Calculations on niobium molybdenum sulfide (NbMoS4) in P-6m2, #187 with PBE+D3(BJ) (remark: without LO-TO splitting) yield a highest phonon wavenumber at q = 0 (without LO–TO splitting) of 444 1/cm.